Simulation summary

## 2H-AlN, B(Al)–Li(Al) center, charge -1, spin 1/2, about C1 symmetry, nucleus: Al with 4 N at 1.86 to 1.96 Å, 1.96 Å from the atom with the most spin
PBEsol on HSE06 geometries results
²⁷Al CQ: 6.08 MHz
spin density integrated over the atom's Voronoi cell: 0.002 electrons

## α-Al2O3 [R-3c], Mg on Al's site next to Zn on Al's site, charge -1, spin 1/2, about C1 symmetry, nucleus: Al with 6 O at 1.86 to 1.97 Å, 1.86 Å from the atom with the most spin
DD-PBE0 on HSE06 geometries results
remark: HSE06, which gave the structure, may spread the hole too far
²⁷Al CQ: -1.91 MHz
spin density integrated over the atom's Voronoi cell: -0.005 electrons